{"formula": "CaInF6", "sg": "Fm-3m", "xc": "LDA+SOC", "remark": "doubtful: the average over energy may be far from the value at the Fermi level itself, and can even change the other way", "density of states within about 0.2 eV of the Fermi energy [states/eV per atom]": 1.637}
{"formula": "NbNiSi", "sg": "No. 74", "xc": "DFT (PBEsol)", "cell volume per atom [A^3/atom]": 12.8}
{"formula": "La2FeAlO6", "sg": "No. 12", "case": "+3% biaxial strain in the (001) plane", "xc": "optB88-vdW", "largest atomic spin magnetic moment [μ_B]": 3.923}
{"formula": "KBaBi", "sg": "No. 216", "xc": "hybrid DFT (HSE06)", "bulk modulus B [GPa]": 18}
{"formula": "PbMgS2", "sg": "No. 156", "case": "at 2 GPa", "xc": "DFT (PBEsol)", "cell volume per atom [A^3/atom]": 26.5}
{"formula": "CdSnS", "sg": "No. 156", "case": "+2.4% biaxial strain in the (0001) plane", "xc": "HSE12s", "calculated electronic band gap [eV]": 0.00}
{"formula": "Pb3S2Br2", "sg": "No. 12", "xc": "DFT (LDA)", "remark": "doubtful: it includes the strain energy of another functional's geometry", "formation energy [eV atom⁻¹]": -0.81}
{"formula": "LaLi5", "sg": "F-43m", "xc": "SevenNet-0 (machine-learned potential)", "Hill-averaged shear modulus GH [GPa]": 8.49, "Young's modulus E in the Hill approximation [GPa]": 22.58, "elastic tensor component C11 [GPa]": 32.63, "elastic tensor component C12 [GPa]": 16.76, "elastic tensor component C44 [GPa]": 8.89, "ν (Hill average)": 0.329}
{"formula": "TaWMo2S8", "sg": "No. 8", "case": "-1.2% biaxial strain in the (100) plane", "xc": "r²SCAN+D3(BJ)", "density of states within about 0.4 eV of the Fermi energy [states/eV per atom]": 0.255, "total energy per atom referenced to zero strain [meV/atom]": 5.023, "⟨σ∥⟩ (tension positive) [GPa]": -3.576}
{"formula": "Zr2PbP", "sg": "No. 194", "case": "-1% biaxial strain in the (10-10) plane", "xc": "DFT (PBEsol)", "total energy per atom referenced to zero strain [meV/atom]": 1.039, "⟨σ∥⟩ (tension positive) [GPa]": -0.950}
{"formula": "Ti3Mo4", "sg": "No. 139", "xc": "HSEsol", "calculated electronic band gap [eV]": 0.00}
{"formula": "ScSnF5", "sg": "Immm", "xc": "PET-MAD-S 1.6 (machine-learned potential)", "remark": "without LO-TO splitting", "highest optical phonon frequency at Γ [cm⁻¹]": 516}